DFT results

We ran DFT-PBEsol on interstitial oxygen (O(i)) diffusion in CaF2 [No. 225] (path: the lowest for long-range travel, charge 0) (remark: a rival form or path lies close; not checked against measurements) and found that its migration volume (positive if pressure raises the barrier) is 6.1 Å³, its biaxial strain sensitivity of the activation energy for migration, (001) plane, tension positive, signed minimum over orientations is -59 meV/%, its dE_m/dε for in-plane biaxial strain, (001) plane (ε > 0 in tension, max. over orientations) is -25 meV/%, its (∂E_m/∂ε)_min over orientations, uniaxial stress along [110], tension positive is -30 meV/% and its highest change in migration barrier per unit tensile strain over all orientations, uniaxial stress along [110] is 17 meV/%.
We ran DFT-HSE06 on diffusion of scandium-site aluminum via scandium vacancies in cubic Sc2O3 [No. 206] (path: the lowest for long-range travel, charge -3) (remark: a rival form or path lies close; the pair may not be bound; not checked against measurements) and found that its migration volume (positive if pressure raises the barrier) is 0.4 Å³, its biaxial strain sensitivity of the activation energy for migration, (001) plane, tension positive, signed minimum over orientations is -119 meV/%, its dE_m/dε for in-plane biaxial strain, (001) plane (ε > 0 in tension, max. over orientations) is 120 meV/%, its (∂E_m/∂ε)_min over orientations, uniaxial stress along [110], tension positive is -87 meV/% and its highest change in migration barrier per unit tensile strain over all orientations, uniaxial stress along [110] is 81 meV/%.